[r²SCAN+rVV10] Ag2 K2 S4 Th1 (space group C2/m): average Bader charge of K = 0.82 e, average Bader charge of Ag = 0.28 e, average Bader charge of Th = 2.32 e, average Bader charge of S = -1.13 e
[DFT (r2SCAN)] ordered Sr0.5Ca0.5 (space group P4/mmm): average Bader charge of Sr = 0.79 e, average Bader charge of Ca = -0.79 e
[DFT (r2SCAN)] Cr4 Cs2 O13 (space group P21/c): average Bader charge of Cs = 0.94 e, average Bader charge of Cr = 2.18 e, average Bader charge of O = -0.81 e
[r²SCAN+rVV10] Ba2 Ga1 S5 Te1 (space group Cmc21): average Bader charge of Ba = 1.50 e, average Bader charge of Ga = 1.24 e, average Bader charge of Te = 0.94 e, average Bader charge of S = -1.03 e
[DFT (r2SCAN)] Co5 Cu1 Sc6 (space group Immm): average Bader charge of Sc = 1.44 e, average Bader charge of Co = -1.45 e, average Bader charge of Cu = -1.40 e
[DFT (r2SCAN)] Ca2HfZrN4 (space group P2/m): average Bader charge of Ca = 1.43 e, average Bader charge of Hf = 2.37 e, average Bader charge of Zr = 2.32 e, average Bader charge of N = -1.89 e
[r²SCAN+rVV10] Hf1 Se1 Te1 (space group C2/m): average Bader charge of Hf = 1.95 e, average Bader charge of Te = -0.90 e, average Bader charge of Se = -1.06 e
[DFT (r2SCAN)] PZT 60/40 (Pb5Zr3Ti2O15) (space group Cm): average Bader charge of Pb = 1.39 e, average Bader charge of Zr = 2.65 e, average Bader charge of Ti = 2.32 e, average Bader charge of O = -1.30 e
[r²SCAN+U+rVV10] Fe2ZrI8 (space group C2/m): average Bader charge of Fe = 1.00 e, average Bader charge of Zr = 2.03 e, average Bader charge of I = -0.50 e
[DFT (r2SCAN)] calcium carbonate-IIIb: average Bader charge of Ca = 1.67 e, average Bader charge of C = 2.37 e, average Bader charge of O = -1.34 e
[DFT (r2SCAN)] As2 Ga1 Ti6 (space group P-62m): average Bader charge of Ti = 1.00 e, average Bader charge of Ga = -2.09 e, average Bader charge of As = -1.96 e
[r²SCAN+rVV10] C16H12N2O5Pb (space group C2/c): average Bader charge of N = -1.32 e, average Bader charge of H = 0.08 e, average Bader charge of Pb = 1.45 e, average Bader charge of C = 0.40 e, average Bader charge of O = -1.25 e
[DFT (r2SCAN)] LuTiGe (space group P4/nmm): average Bader charge of Lu = 1.47 e, average Bader charge of Ti = 0.73 e, average Bader charge of Ge = -2.20 e
[DFT (r2SCAN)] Cu1 La2 Si2 (space group C2/m): average Bader charge of La = 1.34 e, average Bader charge of Cu = -0.57 e, average Bader charge of Si = -1.05 e
[DFT (r2SCAN)] Fe3 Ni3 Pt2 (space group Pmmm): average Bader charge of Fe = 0.63 e, average Bader charge of Ni = 0.04 e, average Bader charge of Pt = -1.01 e
[DFT (r2SCAN)] ScMn3Pt12 (space group P4/mmm): average Bader charge of Sc = 1.72 e, average Bader charge of Mn = 1.12 e, average Bader charge of Pt = -0.42 e